First-principles data

With r2SCAN+rVV10, we obtain for Hg3In2Se6 in R3 a calculated direct gap E_g^dir of 0.49 eV and a calculated band gap with SOC of 0.38 eV.